[r²SCAN] HfFeMnSi2 (I-4m2, no. 119) (remark: doubtful): volume per atom = 14.1 Å3/atom
[Hartree-Fock+SOC] Cs2CaZn2S4 (C2/m): volume per atom = 30.4 Å3/atom
[PBEsol] BeMg2S2Te (Cmc21, no. 36): volume per atom = 22.3 Å3/atom
[PBEsol] Sn2Al2BaO8 (P-3, no. 147): volume per atom = 17.3 Å3/atom